When C_O with an additional H near the a-SiO$_{2}$/a-InGaZnO$_{4}$ interface, model 2 (d$_{int}$ = 6.6 Å (in a-InGaZnO$_{4}$, from interface #1)) is calculated with TASK (remark: one site in one model; a metastable level in HSE06; the glass itself may hold the carrier; the passivant doesn't stay bonded at the defect; the defect moves or rebonds away from this site; a nearby site is lower; a lower state of another sort isn't counted; includes a wider rearrangement of the stack; an unsure charge correction; its depth differs with its charge; the same calculation in HSE06 missed its lab check), the E(+5/+4) − E$_{V}$, with E$_{V}$ of amorphous InGaZnO$_{4}$ is 0.67 eV.